DFT results

orthorhombic Mn3AlB4 in #47 / r2SCAN / largest atom-resolved magnetic moment 2.58 Bohr magnetons / net magnetization 0.00 T / abs((N_↑ − N_↓)/(N_↑ + N_↓)) at E_F 0.00 % / energy advantage of parallel spin alignment over the best alternative arrangement -167 meV per magnetic atom
trigonal CaSO3 in #147 / r2SCAN / enthalpy of formation -2.35 eV per atom [measured: CaSO3 (phase not stated): formation enthalpy = -1156 kJ/mol (298 K)]
hexagonal Pb2Sc5Zr2N6 in #194, compare: mixture / PBEsol against the same mixture relaxed again / ΔE vs. competing-phase mixture (PBEsol) 67 meV atom⁻¹
Sr4RhSn2O10 in P21/c, (100) surface / r2SCAN (remark: on (100), O next to Sr, H to O and Sr) / r2SCAN H2O* dissociation barrier 0.05 eV
tetragonal GeSi2P3 in #83 / r2SCAN / surface energy weighted by Wulff facet area fractions 0.49 J/m2 / Wulff area ratio A_{hkl}/A_total for the dominant form 76 % / Wulff shape flatness 1 / degree of elongation of the equilibrium particle shape 2.15 / equilibrium crystal shape (ECS) sphericity Ψ 0.81 / energy of formation for a particle 5 nanometres in size -0.011 eV per atom
orthorhombic Ga2Al3Sb5 in #44 / r2SCAN / electronic part of the relative permittivity at the r²SCAN level 11.77
Cs6Ag3Ta2SbTe12 in Fddd / r2SCAN+rVV10 / theoretical density 5.43 g/cc / E_compound − E_competing phases 7 meV atom⁻¹ / cohesive energy 3.38 eV per atom
orthorhombic Ti5Ge4 in #62 / r2SCAN / bulk elastic modulus 138 GPa
trigonal K2BaO2 in #164 / r2SCAN / theoretical density 3.87 g/cc / E_compound − E_competing phases 40 meV atom⁻¹ / cohesive energy 3.65 eV per atom
rhombohedral CaW6O12 in #148 / r2SCAN / volume 12.6 Å³ per atom
orthorhombic GeSiTe in #63 / r2SCAN+D4 / calculated energy gap 0.00 eV
orthorhombic Ca4AgZn3 in #25 / r2SCAN / bulk elastic modulus 36 GPa
Na4CuCl5 in C2/m / r2SCAN / bulk elastic modulus 24 GPa
orthorhombic CuNiVO4 in #63 / r2SCAN+U / largest atom-resolved magnetic moment 1.69 Bohr magnetons / net magnetization 0.00 T / energy advantage of parallel spin alignment over the best alternative arrangement -3 meV per magnetic atom
Gd2SiO5 in P21/c / r2SCAN+rVV10 / bulk elastic modulus 144 GPa
calcium-ferrite-type CaGa2O4 in Pnma, interstitial Ag / r2SCAN, against HSE06's band edges / E_C − E_D 0.50 eV / defect acceptor level above the valence band edge 4.58 eV / deepest defect level measured from the nearest band edge 1.48 eV
Na2AgSb in Cmcm, (310) surface / r2SCAN / surface energy γ 0.48 J/m2
Rh5In4Al in C2/m, (510) surface / r2SCAN+rVV10 / surface energy γ 1.57 J/m2
trigonal Mg16GeTe18 in #143 / r2SCAN+rVV10 / calculated energy gap 1.20 eV
tetragonal MgCd2ZnTe4 in #82 / r2SCAN+rVV10 / volume 32.5 Å³ per atom
W3Mo3Re2Si16 in Pmmm / r2SCAN / theoretical density 8.65 g/cc / E_compound − E_competing phases 33 meV atom⁻¹ / cohesive energy 5.80 eV per atom / N(E_F) 0.22 per eV per atom
triclinic ScNiPd4Pt8 in #2, (2-11) surface / r2SCAN / surface energy γ 1.64 J/m2
monoclinic WO3 in #14 / r2SCAN / theoretical density 7.25 g/cc / E_compound − E_competing phases -49 meV atom⁻¹ / cohesive energy 6.44 eV per atom [measured: WO3 (triclinic, P-1): cohesive energy = 6.3084 eV per atom (0 K); WO3 (α): density = 7.29 g/cm³ (theoretical (fully dense) density)]
orthorhombic Mg2TiO4 in #62, (010) surface / r2SCAN (remark: perhaps lowered by a distortion) / surface energy γ 1.20 J/m2
tetragonal HgBe4Te5 in #115, (001) surface / r2SCAN+rVV10 / surface energy γ 0.44 J/m2
triclinic Ag7CuMnGa7O8S8 in #1 / r2SCAN / enthalpy of formation -1.00 eV per atom
tetragonal Mn2SnO6 in #136 / r2SCAN / calculated energy gap 1.17 eV
orthorhombic LiCdAlTe3 in #20 / r2SCAN+rVV10 / theoretical density 4.69 g/cc / E_compound − E_competing phases 3 meV atom⁻¹
orthorhombic Ta3Be2Si in #70, (101) surface / r2SCAN / surface energy γ 2.92 J/m2
monoclinic Sr2As7I in #11, (101) surface / r2SCAN / surface energy γ 0.21 J/m2
orthorhombic Mg10Zn5RuF32 in #47 / HSE06 / calculated energy gap 3.14 eV
monoclinic Ti4NbOs in #12, (101) surface / r2SCAN / electron work function 3.65 eV